When the N vacancy in wurtzite AlN (space group P6_3mc) (charge -2, spin 1/2, about Cs symmetry, nucleus: Al with 3 N at 2.02 to 2.04 Å, with the most spin) is calculated with HSE06 hybrid DFT (remark: the isotropic part lacks core polarization), the isotropic hyperfine parameter a for ²⁷Al is -5.73 MHz and the ²⁷Al anisotropic hyperfine constant b (A∥ = a + 2b) is -15.0 MHz.
We ran HSE06 hybrid DFT on Zn on Al's site in alpha-Al2O3 (space group R-3c) (charge +1, spin 1, about C3 symmetry, nucleus: Al with 6 O at 1.84 to 1.98 Å, 1.9 Å from the atom with the most spin, mean of 3 alike) (remark: the isotropic part lacks core polarization) and found that its isotropic hyperfine parameter a for ²⁷Al is -6.70 MHz and its ²⁷Al anisotropic hyperfine constant b (A∥ = a + 2b) is 0.63 MHz.
We ran PBEsol on HSE06 geometries on Al on the Hf site in HfO2 (space group Pca2_1) (charge 0, spin 1/2, about C1 symmetry, nucleus: Al with 6 O at 1.91 to 2.01 Å, part of the defect, 1.97 Å from the atom with the most spin) (remark: a lower, rearranged state exists; the electron may be partly the host's own; the isotropic part lacks core polarization) and found that its isotropic hyperfine parameter a for ²⁷Al is -21.9 MHz and its ²⁷Al anisotropic hyperfine constant b (A∥ = a + 2b) is 0.66 MHz.
We ran DD-PBE0 on HSE06 geometries on a native O interstitial neighboring Al on the Ga site in monoclinic Ga2O3 (charge +1, spin 1/2, on the Ga site with 6 O at a mean 2.00 Å, about C1 symmetry, nucleus: Al with 6 O at 1.84 to 1.98 Å, part of the defect, 1.91 Å from the atom with the most spin) (remark: the isotropic part lacks core polarization) and found that its isotropic hyperfine parameter a for ²⁷Al is -6.06 MHz and its ²⁷Al anisotropic hyperfine constant b (A∥ = a + 2b) is 1.58 MHz.
When Al on Si's site next to interstitial Cu in alpha-quartz SiO2 (space group P3221) (charge +1, spin 1/2, about C1 symmetry, nucleus: Al with 4 O at 1.67 to 1.81 Å, part of the defect, 2.73 Å from the atom with the most spin) is calculated with PBEsol on HSE06 geometries (remark: the isotropic part lacks core polarization), the isotropic hyperfine parameter a for ²⁷Al is -6.55 MHz and the ²⁷Al anisotropic hyperfine constant b (A∥ = a + 2b) is 0.68 MHz.
We ran r2SCAN on HSE06 geometries on Al on the Hf site in ZrHfO4 (space group Pc) (polar orthorhombic phase, Hf and Zr in alternate (001) planes, charge +1, spin 1, about C1 symmetry, nucleus: Al with 5 O at 1.84 to 1.94 Å, part of the defect, 1.94 Å from the atom with the most spin) (remark: a lower, rearranged state exists; the isotropic part lacks core polarization) and found that its isotropic hyperfine parameter a for ²⁷Al is -15.0 MHz and its ²⁷Al anisotropic hyperfine constant b (A∥ = a + 2b) is -0.31 MHz.
When Al on Zn's site next to interstitial O in InGaZnO4 (space group P2/m) (Ga and Zn ordered in rows, charge 0, spin 1/2, about C1 symmetry, nucleus: Al with 5 O at 1.79 to 1.87 Å, part of the defect, 1.79 Å from the atom with the most spin) is calculated with HSE06 hybrid DFT (remark: this charge is never the stable one; the isotropic part lacks core polarization), the isotropic hyperfine parameter a for ²⁷Al is -29.1 MHz and the ²⁷Al anisotropic hyperfine constant b (A∥ = a + 2b) is -0.88 MHz.